Simulation summary

At the r2SCAN+rVV10 level, free-OH-terminated a-SiO<sub>2</sub> with 4.1 HCl/nm² adsorbed (rearranged structure) (surface unit cell of 1.45 nm²) (remark: a rebuilt layer, which a real surface needn't reach; from a provisional projection; one patch of a glass that a learned potential made) shows a H-O ICOHP (avg.), added H attached to 1 O of -9.20 eV and an ICOBI bond index of the H–O bonds, averaged over added H with O coordination number 1 of 0.76.
According to HSE06-D3(BJ)//r2SCAN+rVV10, the etch step (*Ge)(*Si)(*SiCl)GeCl + Cl2(g) → (*Si)(*SiCl)GeCl2 + *GeCl (Cl2 breaking the Ge-Ge back bond) on (2×1) Si<sub>0.5</sub>Ge<sub>0.5</sub>(100) with one chlorine atom chemisorbed on each atom of the surface dimers (at the Ge that starts bonded to Cl at 2.16, Si at 2.40, Si at 2.47 and Ge at 2.44 Å, whose 2.44 Å bond breaks, 1.22 nm² cell) (remark: not checked against measurements; one random arrangement of the alloy) has a ΔE<sub>ads</sub> prior to reaction (< 0 when bound) of -0.20 eV and an E(product) − E(separated reactants) of -1.20 eV.
At the transition-state theory on HSE06-D3(BJ)//r2SCAN+rVV10 level, the reaction OH* + Hacac → acac* + H2O (Hacac = acetylacetone (enol)) on a-Al<sub>2</sub>O<sub>3</sub> with a surface OH coverage of 7.2 per nm² (1.11 nm² periodic slab, gas held at 10 Pa) (remark: r2SCAN+rVV10 missed its lab check on sticking probabilities; one patch of a glass that a learned potential made; the slab has a lower form) shows an Arrhenius activation energy at 250 °C, relative to the adsorbed state of 0.64 eV, a log10 k<sub>fwd</sub> (k<sub>fwd</sub> in s⁻¹, adsorbed reactant) at 250 °C of 6.9 and a log10 of the fraction of impinging molecules that react at 250 °C of -0.3.
At the LAK on r2SCAN geometries level, an O atom (bonded to 1 In and 2 Ga; 3.47 Å from the defect) at interstitial H (charge +1; as a hydroxyl; nearest metals Ga at 2.5 Å, Ga at 2.6 Å, In at 2.7 Å, In at 3.0 Å and In at 3.0 Å) in amorphous In-Ga oxide (In:Ga = 1:1) (remark: such values missed their lab check; a learned potential made the glass) shows an oxygen-17 quadrupolar coupling C_Q of 6.15 MHz.
According to r2SCAN on r2SCAN+rVV10 geometries, a surface N atom (bonded to 2 H and Si, and to Al of the adsorbate; donating an H bond to N; level with the adsorbate-free surface's top heavy atom; one of 2 alike) beside the adsorbed product of the step N-H* + AlMe3 → N-AlMe2* + CH4 on β-Si3N4(0001) with 6.0 NH2 and 6.0 NH per nm² (coverage 0.67 per nm²) (remark: the product may have lower forms) has a ground-state q<sub>Bader</sub>(N) of -1.66 e, a net Bader charge of the core-ionized nitrogen atom, core-hole charge included of -1.45 e and a range of initial-state N 1s core-level shifts among like atoms (max − min) of 0.29 eV.
According to DFT (r2SCAN), indium-site aluminum paired with oxygen-site carbon in bixbyite In<sub>2</sub>O<sub>3</sub> (charge +2, C1 symmetry, local vibrational mode: the 3rd highest of 7) (remark: its lab check passed, but had no case like this; the structure may be metastable in r2SCAN) has a ¹²C→¹³C isotope shift of the harmonic frequency for the defect's C atom of -6.7 cm-1.
According to r2SCAN molecular dynamics, one impact of a neutral 50 eV Ar atom on adsorbate-free monoclinic HfO<sub>2</sub>(-111) (incident along the normal, aimed at a point 0.1 Å from the highest atom, which is O, on a line that passes 0.10 Å from O at the top and 1.82 Å from Hf 0.9 Å below the top, slab at 0 K) (remark: not checked against measurements; one trajectory, not a mean) has a kinetic energy retained by the reflected argon of 1.39 eV, an E<sub>f</sub>/E<sub>i</sub> of the scattered Ar of 2.8 %, an outgoing angle of the reflected argon atom with respect to the surface normal of 22 deg and a change in flight direction of the Ar projectile on reflection of 158 deg.
At the ωB97M-V//ωB97X-D3(BJ) level, the gas-phase oxidative addition Ru(C2H5)Cp(CO) + SiH4 → RuH(C2H5)(SiH3)Cp(CO) (remark: this method missed its lab check on activation energies; part of the path wasn't followed, so the barrier may be higher) shows an activation enthalpy at 298 K relative to the separated reactants on the singlet surface of 47.0 kJ mol⁻¹.
According to HSE06 on r2SCAN geometries (VASP), interstitial Li at the extrinsic stacking fault on (111) in GaAs (F-43m) (charge +1) (remark: not checked against measurements; uncertain by about 0.005 eV from the potential step across the fault) has a ΔE<sub>seg</sub> (most stable site in or adjacent to the polar fault vs. the side where the guest is lower in energy, < 0 if bound) of -0.022 eV.
At the HSE06 on r2SCAN geometries level, the recoil ejection of O from the surface of bare wurtzite ZnO(10-10) (outward normal impulse on an outermost oxygen atom bound to the surface via 3 zinc neighbors, 1.34 nm² simulation cell at 0 K) (remark: not checked against measurements) shows an energy to remove a neutral O atom to infinity without relaxation of 6.00 eV.
At the r2SCAN on PBEsol geometries level, a random distribution of Al on the Sc sublattice of Al<sub>3</sub>Sc (Pm-3m, cubic) (c = 2.9/100 per lattice site, or 12% relative to Sc sites only) shows a density of states at the Fermi level of 0.35 states/(eV atom).
According to DFT (PBEsol), the Ca monovacancy on the Ca termination of CrB-type CaSi(110) (most stable bulk-truncated termination) (remark: the same calculation in r2SCAN missed its lab check on pure metals' adatoms; uses lower magnetic states in which it wasn't relaxed; this ideal face wouldn't be stable in equilibrium) has a diffusion barrier E<sub>m</sub> along [001] of 0.49 eV and a migration energy barrier transverse to [001] of 0.92 eV.
At the rev-vdW-DF2//r2SCAN+rVV10 level, the reaction O-[C3H9Si]* + Hf(NMe2)4 → O-Hf(NMe2)3* + [C3H9Si]NMe2 (Hf(NMe2)4 = tetrakis(dimethylamido)hafnium) at a full inhibitor layer of (dimethylamino)trimethylsilane (bound by SiMe3(NMe2) + H* → SiC3H9* + C2H7N; 3.4 per nm²) on a-TiO<sub>2</sub> with a surface OH coverage of 4.1 per nm² (1.46 nm² surface unit cell) (remark: not checked against measurements; one patch of a glass that a learned potential made) shows an adsorbed-product state energy with respect to the isolated reactants of -0.04 eV and an E(separated products) − E(separated reactants) of -0.45 eV.
According to LDA on r2SCAN+rVV10 geometries, a free-standing (0001) film of 6 cation layers cut from layered hexagonal (P63/mmc) GaN (Miller indices referred to a 3.3 × 3.3 × 4.7 Å cell, clean surface) (remark: not checked against measurements) has a surface energy (mean of both faces) of 0.53 J/m², a total energy with respect to the bulk wurtzite structure (space group P63mc) of 591.1 meV per cation, an energy of the crystal that it was cut from relative to the bulk wurtzite (P63mc) phase of 486.9 meV per cation and a size of the vacuum-level shift from one face to the other of 0.01 eV.
According to DFT (r2SCAN), Y3SnC (Pm-3m) (r2SCAN structure) has a product of bulk resistivity and electron mean free path, ρ₀λ, for constant mean free path of 22.6 ×10⁻¹⁶ Ω m².
According to HSE06 (partly with r2SCAN force constants) + T-matrix and Boltzmann transport, Ta on Ga's site in beta-Ga2O3 (C2/m) (octahedral Ga site, charge +2, no free-carrier scattering, 1e20 defects/cm³, averaged over directions) (remark: the same calculation in r2SCAN missed its lab check on dopants that give free carriers; the defect's scattering is probably a little low) has a κ<sub>L</sub> (300 K, boundary MFP 20 nm) of 4.72 W/(m·K), a κ<sub>L</sub> (300 K, boundary MFP 100 nm) of 6.93 W/(m·K) and a κ<sub>L</sub> (300 K, boundary MFP 1000 nm) of 10.0 W/(m·K).